(0001) surface of AlN with three fluorine atoms for every four outermost aluminum atoms, surface Al atom (bonded to 3 N and F; 1.8 Å below the adsorbate-free surface's top heavy atom) beside intact adsorbed CO, areal coverage of 1.00 per square nanometer; r²SCAN ΔSCF on r²SCAN+rVV10 geometries (remark: its lab check passed, but had no case like this; the slab has an unscreened polarization field; the slab's own field lowers the top's lines by roughly 0.55 eV against the substrate's; a bond of the surface opens); XPS chemical shift of Al 2p3/2 from the substrate component: 1.04 eV; initial-state contribution to the Al 2p3/2 core-level shift relative to the substrate peak: 0.77 eV
non-crystalline In–Ga–Zn oxide with [In]:[Ga]:[Zn] = 2:1:3, O atom (bonded to 4 Zn; 2.93 Å from the defect) at an O vacancy holding one H (charge +1; as H on metal; the missing O was bonded to 2 In and 2 Zn; nearest metals Zn at 1.8 Å, In at 2.0 Å, In at 2.5 Å, Zn at 2.7 Å and In at 3.5 Å); r2SCAN meta-GGA (remark: such values missed their lab check; a learned potential made the glass); ¹⁷O quadrupole coupling constant (C_Q): 1.16 MHz; asymmetry parameter η of the electric field gradient tensor: 0.47